Simulation summary

formula & symmetry & case & theory & result \\
\hline
tetragonal mercury tungsten iodide (HgWI$_6$) & P4$_2$/mcm, no. 132 & - & r²SCAN+rVV10 & average volume per atom 37.6 Å³ per atom \\
tetragonal intermetallic NiPd$_2$Ag & P4/mmm, no. 123 & (001) slab & r²SCAN & specific surface energy 1.57 J m⁻² \\
LaCu2Au4 & P21/c & - & r²SCAN & computed bandgap energy 0.00 eV \\
tetragonal nickel palladium thallium hydride (NiPd$_{11}$Tl$_4$H$_3$) & P4mm, no. 99 & - & r²SCAN & density ρ 12.71 g/cc; decomposition energy ΔE$_d$ (compound minus competing phases) 38 meV atom⁻¹; cohesive energy 3.65 eV/atom; Fermi-level density of states 0.25 per eV per atom \\